First-principles data

crystal & case & theory & remark & initial-state Zn 1s binding-energy shift (relative to its element's mean in the defect-free film) [eV] & initial-state Zn 1s binding-energy shift (relative to the same atom without the defect) [eV] \\
\hline
amorphous InGaZnO4 (a-InGaZnO4) & Zn atom (bonded to 4 O; to 5 O without the defect; 2.44 Å from the defect) at an O vacancy holding one H (charge +1; as H on metal; the missing O was bonded to 3 In and 1 Zn; nearest metals In at 2.1 Å, In at 2.3 Å, In at 2.4 Å, Zn at 2.4 Å and Zn at 3.0 Å) & r2SCAN & not checked against measurements; a learned potential made the glass; without the cell's charged background, about 0.2 eV higher per unit of positive charge; with the core hole its sign may differ & 0.50 & 0.48 \\